Simulation summary

Formula & Space group & Theory & Formation energy [eV per atom] \\
\hline
La$_6$RuIr$_2$Br$_3$ & C2/m & r2SCAN+rVV10 & -1.26 \\
CaCoZnP & P4/nmm & r2SCAN meta-GGA & -0.60 \\